trigonal BiInF6 (space group No. 147) by DFT-r2SCAN => directionally averaged hole effective mass (harmonic mean) 2.778 mₑ, energy relative to the ordered R-3 structure 4.303 meV/atom
rhombohedral Ba2SrTa2O8 (space group No. 166) by DFT-r2SCAN (remark: doubtful) => directionally averaged hole effective mass (harmonic mean) 2.797 mₑ
orthorhombic PbZn3Se2Te2 (space group No. 25) by DFT-PBEsol (remark: doubtful) => directionally averaged hole effective mass (harmonic mean) 0.284 mₑ
triclinic C19Cr2Fe3O19Sb2 (space group No. 2), uniaxial [010] strain of -1% by DFT-r2SCAN (remark: doubtful) => directionally averaged hole effective mass (harmonic mean) 4.095 mₑ
monoclinic C26H8F4N4S2 (space group No. 14), 0.5 GPa by rVV10 (remark: doubtful: the gap is so narrow that the bands may be inverted) => directionally averaged hole effective mass (harmonic mean) 3.376 mₑ
monoclinic Zn4SeTe2S (space group No. 8), uniaxial [001] strain of +1.6% by DFT-r2SCAN => directionally averaged hole effective mass (harmonic mean) 0.321 mₑ, E(ε) − E(0) 1.351 meV/atom, uniaxial stress σ (positive in tension) 1.150 GPa
trigonal Ge3SeTe2 (space group No. 156) by vdW-DF3-opt2 => directionally averaged hole effective mass (harmonic mean) 0.204 mₑ
GaAl5P4As2 (space group Cm), +2% biaxial strain in the (001) plane, other dimensions held by DFT (LDA) => directionally averaged hole effective mass (harmonic mean) 0.318 mₑ, E(ε) − E(0) 9.791 meV/atom, mean in-plane stress (negative in compression) 3.629 GPa
orthorhombic Al5P2AsSb2 (space group No. 44) by r2SCAN+D3(BJ) => directionally averaged hole effective mass (harmonic mean) 0.271 mₑ
Cs2PbF2Br4 (space group C2/m) by DFT-r2SCAN (remark: doubtful) => directionally averaged hole effective mass (harmonic mean) 1.246 mₑ
tetragonal Sr3HfGeO7 (space group No. 107) by revTPSS (remark: doubtful) => directionally averaged hole effective mass (harmonic mean) 1.469 mₑ
orthorhombic SrCaMgPAs (space group No. 36), +1.2% biaxial strain parallel to (100) by GLLB-SC => directionally averaged hole effective mass (harmonic mean) 0.707 mₑ
Mg4Ta2O9 (space group P-3) by DFT-PBEsol => directionally averaged hole effective mass (harmonic mean) 1.302 mₑ, energy difference ΔE with respect to the P-3c1 arrangement having 50% dissimilar-atom pairs 191.2 meV/atom
trigonal RaMgSbH (space group No. 156), lattice fixed to that of RaMgAsH by DFT-PBEsol => directionally averaged hole effective mass (harmonic mean) 0.572 mₑ, Hill shear modulus 30.52 GPa, Hill Young's modulus EH 78.15 GPa, elastic constant C11 127.8 GPa, elastic constant C12 55.06 GPa
γ-MgH2 by vdW-DF-C09 => directionally averaged hole effective mass (harmonic mean) 1.171 mₑ, Hill shear modulus 33.57 GPa, Hill Young's modulus EH 81.81 GPa, polycrystalline Poisson's ratio ν (Hill average) 0.218, longitudinal sound velocity vl (polycrystalline) 7.996 km s⁻¹, S-wave velocity of the polycrystalline material 4.799 km s⁻¹
triclinic C14H4S12 (space group No. 2), +1.2% biaxial strain parallel to (010) by r2SCAN+D3(BJ) => directionally averaged hole effective mass (harmonic mean) 1.452 mₑ, E(ε) − E(0) 0.975 meV/atom, mean in-plane stress (negative in compression) 0.407 GPa
tetragonal CdZnSnSe4 (space group No. 82) by DFT-r2SCAN => directionally averaged hole effective mass (harmonic mean) 0.323 mₑ
tetragonal Cs2Sr2AsSb (space group No. 99) by PBEsol+D3(BJ)+U+SOC (remark: doubtful) => directionally averaged hole effective mass (harmonic mean) 0.873 mₑ
monoclinic C2H8N2 (space group No. 14) by r2SCAN+D4 (remark: doubtful) => directionally averaged hole effective mass (harmonic mean) 1.517 mₑ
triclinic C4H4GaI3N2 (space group No. 2), -1.2% biaxial strain parallel to (010) by HSE06+D3(BJ) (remark: doubtful) => directionally averaged hole effective mass (harmonic mean) 1.792 mₑ
Cu2AuInTiSe4 (space group P-42m) by AK13 (remark: doubtful) => directionally averaged hole effective mass (harmonic mean) 0.847 mₑ
MgAg2ZrSe4 (space group I-4) by DFT-PBEsol => directionally averaged hole effective mass (harmonic mean) 1.026 mₑ
COSe (space group R3m), +4.5% biaxial strain in the (10-10) plane, other dimensions held by HSE06+D3 (remark: doubtful) => directionally averaged hole effective mass (harmonic mean) 2.986 mₑ
rhombohedral Li2SiSO6 (space group No. 146) by DFT-PBEsol => directionally averaged hole effective mass (harmonic mean) 3.333 mₑ, Hill shear modulus 67.59 GPa, Hill Young's modulus EH 169.6 GPa, elastic constant C11 393.1 GPa, elastic constant C12 119.4 GPa